Relaxed structures from a DFT study of ZrBr2 adsorbed on Al-terminated D023-ZrAl3(110)

They can include metastable forms and reference structures, such as a clean host or a free molecule. Learned potentials proposed many of the starting structures, and made any amorphous part.

A slab (Al66Br2Zr19), relaxed in rev-vdW-DF2 with the first 48 atoms held:
87
Lattice="12.1265 0 0 -0.2084 12.1247 0 0 0 25" pbc="T T F"
Al 6.063 0 6
Al 0.993 1.01 6
Al 8.05 2.021 6
Al 2.979 3.031 6
Al 10.036 4.042 6
Al 4.966 5.052 6
Al -0.104 6.062 6
Al 6.952 7.073 6
Al 1.882 8.083 6
Al 8.938 9.094 6
Al 3.869 10.104 6
Al 10.925 11.114 6
Al 3.529 0.505 7.417
Zr 10.662 1.439 7.417
Zr 5.437 2.602 7.417
Al 0.444 3.537 7.417
Al 7.502 4.546 7.417
Zr 2.508 5.481 7.417
Zr 9.41 6.644 7.417
Al 4.416 7.579 7.417
Al 11.474 8.588 7.417
Zr 6.481 9.523 7.417
Zr 1.256 10.685 7.417
Al 8.389 11.62 7.417
Al 6.063 0 8.834
Al 0.993 1.01 8.834
Al 8.05 2.021 8.834
Al 2.979 3.031 8.834
Al 10.036 4.042 8.834
Al 4.966 5.052 8.834
Al -0.104 6.062 8.834
Al 6.952 7.073 8.834
Al 1.882 8.083 8.834
Al 8.938 9.094 8.834
Al 3.869 10.104 8.834
Al 10.925 11.114 8.834
Zr 3.451 0.581 10.25
Al 10.584 1.516 10.25
Al 5.515 2.525 10.25
Zr 0.522 3.46 10.25
Zr 7.423 4.623 10.25
Al 2.43 5.558 10.25
Al 9.488 6.567 10.25
Zr 4.495 7.502 10.25
Zr 11.396 8.665 10.25
Al 6.403 9.599 10.25
Al 1.334 10.608 10.25
Zr 8.467 11.543 10.25
Al 8.046 2.003 11.647
Al 10.036 4.037 11.589
Al 12.018 6.065 11.569
Al 1.888 8.085 11.587
Al 3.875 10.1 11.591
Al 5.853 12.122 11.58
Al 1.01 1.025 11.723
Al 2.977 3.016 11.715
Al 4.968 5.057 11.692
Al 6.941 7.06 11.727
Al 8.952 9.097 11.719
Al 10.911 11.102 11.721
Zr 10.662 1.445 13.041
Zr 1.27 10.675 13.05
Zr 5.456 2.603 13.064
Al 7.5 4.555 13.085
Zr 2.523 5.482 13.055
Zr 9.417 6.621 13.073
Zr 6.487 9.51 13.068
Al 3.474 0.568 13.422
Al 0.518 3.47 13.422
Al 4.495 7.51 13.407
Al 11.401 8.656 13.435
Al 8.434 11.587 13.405
Al -0.078 6.075 14.207
Al 1.887 8.085 14.238
Al 3.871 10.095 14.247
Al 5.851 12.108 14.231
Al 10.101 4.027 14.295
Al 8.052 2.049 14.369
Al 1.006 1.012 14.535
Al 2.964 3.023 14.539
Al 8.934 9.13 14.547
Al 10.909 11.118 14.534
Al 4.929 5.057 14.579
Al 6.975 7.039 14.654
Zr 7.514 4.505 15.879
Br 9.825 4.563 17.067
Br 5.459 4.268 17.407

A slab (Al66Br2Zr19), relaxed in rev-vdW-DF2 with the first 48 atoms held:
87
Lattice="12.1265 0 0 -0.2084 12.1247 0 0 0 25" pbc="T T F"
Al 6.063 0 6
Al 0.993 1.01 6
Al 8.05 2.021 6
Al 2.979 3.031 6
Al 10.036 4.042 6
Al 4.966 5.052 6
Al -0.104 6.062 6
Al 6.952 7.073 6
Al 1.882 8.083 6
Al 8.938 9.094 6
Al 3.869 10.104 6
Al 10.925 11.114 6
Al 3.529 0.505 7.417
Zr 10.662 1.439 7.417
Zr 5.437 2.602 7.417
Al 0.444 3.537 7.417
Al 7.502 4.546 7.417
Zr 2.508 5.481 7.417
Zr 9.41 6.644 7.417
Al 4.416 7.579 7.417
Al 11.474 8.588 7.417
Zr 6.481 9.523 7.417
Zr 1.256 10.685 7.417
Al 8.389 11.62 7.417
Al 6.063 0 8.834
Al 0.993 1.01 8.834
Al 8.05 2.021 8.834
Al 2.979 3.031 8.834
Al 10.036 4.042 8.834
Al 4.966 5.052 8.834
Al -0.104 6.062 8.834
Al 6.952 7.073 8.834
Al 1.882 8.083 8.834
Al 8.938 9.094 8.834
Al 3.869 10.104 8.834
Al 10.925 11.114 8.834
Zr 3.451 0.581 10.25
Al 10.584 1.516 10.25
Al 5.515 2.525 10.25
Zr 0.522 3.46 10.25
Zr 7.423 4.623 10.25
Al 2.43 5.558 10.25
Al 9.488 6.567 10.25
Zr 4.495 7.502 10.25
Zr 11.396 8.665 10.25
Al 6.403 9.599 10.25
Al 1.334 10.608 10.25
Zr 8.467 11.543 10.25
Al 6.063 0.004 11.589
Al 8.053 2.039 11.647
Al 10.038 4.045 11.58
Al 12.016 6.066 11.591
Al 1.877 8.081 11.587
Al 3.873 10.101 11.569
Al 0.996 1.026 11.715
Al 2.963 3.016 11.723
Al 4.979 5.064 11.721
Al 6.939 7.07 11.719
Al 8.95 9.106 11.728
Al 10.923 11.109 11.692
Zr 5.437 2.597 13.041
Zr 2.494 5.492 13.05
Zr 10.643 1.439 13.064
Zr 9.404 6.657 13.068
Zr 6.474 9.546 13.073
Zr 1.242 10.685 13.055
Al 8.39 11.612 13.085
Al 3.455 0.572 13.422
Al 0.499 3.474 13.422
Al 7.456 4.579 13.405
Al 4.49 7.51 13.436
Al 11.396 8.656 13.406
Al 10.039 4.058 14.231
Al 12.019 6.071 14.247
Al 1.877 8.081 14.238
Al 3.842 10.091 14.207
Al 5.999 0.016 14.294
Al 8.047 1.993 14.369
Al 1.009 1.019 14.54
Al 2.966 3.03 14.536
Al 4.982 5.048 14.534
Al 6.957 7.036 14.548
Al 10.961 11.109 14.577
Al 8.916 9.128 14.655
Zr 8.379 11.661 15.878
Br 6.067 11.6 17.068
Br 10.427 11.91 17.412

A slab (Al66Br2Zr19), relaxed in rev-vdW-DF2 with the first 48 atoms held:
87
Lattice="12.1265 0 0 -0.2084 12.1247 0 0 0 25" pbc="T T F"
Al 6.063 0 6
Al 0.993 1.01 6
Al 8.05 2.021 6
Al 2.979 3.031 6
Al 10.036 4.042 6
Al 4.966 5.052 6
Al -0.104 6.062 6
Al 6.952 7.073 6
Al 1.882 8.083 6
Al 8.938 9.094 6
Al 3.869 10.104 6
Al 10.925 11.114 6
Al 3.529 0.505 7.417
Zr 10.662 1.439 7.417
Zr 5.437 2.602 7.417
Al 0.444 3.537 7.417
Al 7.502 4.546 7.417
Zr 2.508 5.481 7.417
Zr 9.41 6.644 7.417
Al 4.416 7.579 7.417
Al 11.474 8.588 7.417
Zr 6.481 9.523 7.417
Zr 1.256 10.685 7.417
Al 8.389 11.62 7.417
Al 6.063 0 8.834
Al 0.993 1.01 8.834
Al 8.05 2.021 8.834
Al 2.979 3.031 8.834
Al 10.036 4.042 8.834
Al 4.966 5.052 8.834
Al -0.104 6.062 8.834
Al 6.952 7.073 8.834
Al 1.882 8.083 8.834
Al 8.938 9.094 8.834
Al 3.869 10.104 8.834
Al 10.925 11.114 8.834
Zr 3.451 0.581 10.25
Al 10.584 1.516 10.25
Al 5.515 2.525 10.25
Zr 0.522 3.46 10.25
Zr 7.423 4.623 10.25
Al 2.43 5.558 10.25
Al 9.488 6.567 10.25
Zr 4.495 7.502 10.25
Zr 11.396 8.665 10.25
Al 6.403 9.599 10.25
Al 1.334 10.608 10.25
Zr 8.467 11.543 10.25
Al 6.065 0.003 11.58
Al 8.043 2.024 11.591
Al 10.03 4.039 11.587
Al -0.1 6.059 11.568
Al 1.882 8.087 11.589
Al 3.871 10.122 11.648
Al 1.007 1.023 11.721
Al 2.966 3.028 11.72
Al 4.976 5.064 11.727
Al 6.951 7.068 11.692
Al 8.941 9.108 11.714
Al 10.908 11.1 11.723
Zr 10.648 1.45 13.049
Zr 1.256 10.68 13.041
Zr 5.431 2.615 13.068
Zr 2.501 5.504 13.072
Zr 9.395 6.643 13.055
Al 4.419 7.57 13.086
Zr 6.462 9.522 13.064
Al 3.484 0.538 13.405
Al 0.517 3.47 13.436
Al 7.422 4.615 13.408
Al 11.401 8.655 13.421
Al 8.443 11.558 13.421
Al 6.067 0.017 14.232
Al 8.047 2.03 14.247
Al 10.031 4.04 14.238
Al 11.997 6.05 14.206
Al 1.819 8.098 14.291
Al 3.867 10.074 14.369
Al 1.009 1.008 14.535
Al 2.984 2.995 14.548
Al 8.956 9.104 14.537
Al 10.911 11.114 14.535
Al 6.991 7.069 14.582
Al 4.941 5.086 14.652
Zr 4.404 7.618 15.879
Br 2.106 7.565 17.085
Br 6.473 7.848 17.392

A slab (Al66Br2Zr19), relaxed in rev-vdW-DF2 with the first 48 atoms held:
87
Lattice="12.1265 0 0 -0.2084 12.1247 0 0 0 25" pbc="T T F"
Al 6.063 0 6
Al 0.993 1.01 6
Al 8.05 2.021 6
Al 2.979 3.031 6
Al 10.036 4.042 6
Al 4.966 5.052 6
Al -0.104 6.062 6
Al 6.952 7.073 6
Al 1.882 8.083 6
Al 8.938 9.094 6
Al 3.869 10.104 6
Al 10.925 11.114 6
Al 3.529 0.505 7.417
Zr 10.662 1.439 7.417
Zr 5.437 2.602 7.417
Al 0.444 3.537 7.417
Al 7.502 4.546 7.417
Zr 2.508 5.481 7.417
Zr 9.41 6.644 7.417
Al 4.416 7.579 7.417
Al 11.474 8.588 7.417
Zr 6.481 9.523 7.417
Zr 1.256 10.685 7.417
Al 8.389 11.62 7.417
Al 6.063 0 8.834
Al 0.993 1.01 8.834
Al 8.05 2.021 8.834
Al 2.979 3.031 8.834
Al 10.036 4.042 8.834
Al 4.966 5.052 8.834
Al -0.104 6.062 8.834
Al 6.952 7.073 8.834
Al 1.882 8.083 8.834
Al 8.938 9.094 8.834
Al 3.869 10.104 8.834
Al 10.925 11.114 8.834
Zr 3.451 0.581 10.25
Al 10.584 1.516 10.25
Al 5.515 2.525 10.25
Zr 0.522 3.46 10.25
Zr 7.423 4.623 10.25
Al 2.43 5.558 10.25
Al 9.488 6.567 10.25
Zr 4.495 7.502 10.25
Zr 11.396 8.665 10.25
Al 6.403 9.599 10.25
Al 1.334 10.608 10.25
Zr 8.467 11.543 10.25
Al 6.082 0.004 11.647
Al 8.053 2.023 11.58
Al 10.04 4.036 11.591
Al 12.021 6.057 11.587
Al 1.879 8.088 11.569
Al 3.873 10.105 11.589
Al 1.005 1.021 11.727
Al 2.974 3.029 11.692
Al 4.981 5.055 11.715
Al 6.938 7.056 11.723
Al 8.95 9.107 11.721
Al 10.922 11.101 11.719
Zr 9.42 6.629 13.05
Zr 6.475 9.522 13.041
Al 3.52 0.506 13.085
Zr 10.675 1.434 13.068
Zr 5.436 2.583 13.063
Zr 2.508 5.466 13.055
Zr 1.279 10.678 13.072
Al 0.513 3.459 13.405
Al 7.437 4.599 13.422
Al 4.485 7.505 13.423
Al 11.405 8.659 13.435
Al 8.422 11.576 13.404
Al 8.066 2.025 14.232
Al 10.044 4.039 14.247
Al 12.02 6.057 14.238
Al 1.87 8.056 14.206
Al 3.884 10.04 14.294
Al 5.826 12.122 14.368
Al 4.973 5.067 14.54
Al 6.951 7.059 14.535
Al 8.934 9.109 14.534
Al 10.888 11.118 14.547
Al 2.973 3.067 14.576
Al 1.028 0.988 14.654
Zr 3.57 0.493 15.88
Br 3.341 10.305 17.065
Br 3.788 2.543 17.413
